DFT results

PBEsol + Boltzmann transport with a constant mean free path run on CaCuIn2 (Cmcm, no. 63), r²SCAN meta-GGA geometry, axes labelled b, c, a from longest to shortest (remark: the same calculation in r2SCAN missed its lab check) finished: 295 K Hall concentration (unsigned, from the mean Hall coefficient) = 6.36 ×10²² cm⁻³, μH/λ at 295 K (mean free path λ in nm) = 0.519 cm²/Vs
B2GP-PLYP-D3(BJ)//ωB97X-D3(BJ) run on the gas-phase dissociative ionization e⁻ + SiMe2(OSiMe3) → SiMe(OSiMe3) + CH3⁺ + 2 e⁻ (remark: not checked against measurements) finished: 0 K thermochemical limit for the reaction = 12.08 eV
DFT-r2SCAN run on a-InGaZnO (In:Ga:Zn = 2:1:2), O atom (bonded to 2 In and 1 Ga at 1.83 to 2.21 Å), quenched structure 3, no defects (remark: such values missed their lab check; a learned potential made the glass) finished: C_Q(¹⁷O) = 4.47 MHz, EFG tensor asymmetry = 0.81
RPBE//rev-vdW-DF2 run on IrO(EtCp) adsorbed on Ir(111) (remark: the same calculation in rev-vdW-DF2 missed its lab check) finished: formation energy relative to Ir(s), CH4(g), H2O(g) and H2(g) = 9.16 eV